Computed values

DFT-HSE06 gives niobium on a lattice site (Nb(C)) in C [Fd-3m] (charge -1, spin 1, about Td symmetry, nucleus: Nb with 12 C at 1.90 to 2.59 Å, part of the defect and with the most spin) (remark: transition-metal guests' couplings missed their lab check; much of the isotropic part may be the PAW potential's error; the PAW potential put a test molecule's isotropic part far off; the orbital term is left out, and may be large) an A_iso(⁹³Nb) of -94.1 MHz. DFT-HSE06 gives interstitial oxygen neighboring a niobium-on-hafnium substitution (O(i)–Nb(Hf)) in monoclinic HfO2 (charge 0, spin 1/2, about C1 symmetry, nucleus: Nb with 7 O at 1.93 to 2.33 Å, part of the defect, 3.66 Å from the atom with the most spin) (remark: transition-metal guests' couplings missed their lab check; this charge is never the stable one) an A_iso(⁹³Nb) of 0.13 MHz and a dipolar ⁹³Nb hyperfine coupling T (A∥ = A_iso + 2T) of 0.35 MHz.